{"formula": "Mg6S5Te", "sg": "C222", "xc": "HLE17", "CBM effective mass [mₑ]": 0.33}
{"formula": "GaPb7S4Te4", "sg": "P1", "case": "middle pair", "xc": "HSE06 hybrid DFT", "calculated largest energy gap near the Fermi level [eV]": 0.953, "calculated highest occupied to lowest unoccupied eigenvalue gap [eV]": 0.953}
{"formula": "monoclinic Li₂Mg₄Ni₂Ag", "sg": "Cm", "xc": "DFT (PBEsol)", "calculated band-gap energy [eV]": 0.00}
{"formula": "cubic MgS₂(0 0 1) slab", "sg": "Pa3̄", "case": "12.1 Å film", "xc": "DFT (PBEsol)", "CBM depth below vacuum [eV]": 3.29}
{"formula": "orthorhombic MgHf₂O₅", "sg": "Cmcm", "xc": "optB88-vdW", "remark": "doubtful", "CBM effective mass [mₑ]": 1.60}
{"formula": "double perovskite La₂ZnRhO₆(0 1 0) slab", "case": "11.3 Å film", "xc": "r2SCAN meta-GGA", "IP [eV]": 5.23}
{"formula": "delafossite PtCoO₂", "case": "Al-for-Pt substitution (Al_Pt), 1 in 7", "xc": "HSE06 hybrid DFT", "remark": "doubtful", "density of states within about 0.4 eV of the Fermi energy [states/eV per atom]": 0.068}
{"formula": "tetragonal NbPdGa(1 1 0) slab", "sg": "I4mm", "case": "8.2 Å film", "xc": "DFT (PBEsol)", "density of states within about 0.2 eV of the Fermi energy [states/eV per atom]": 0.672}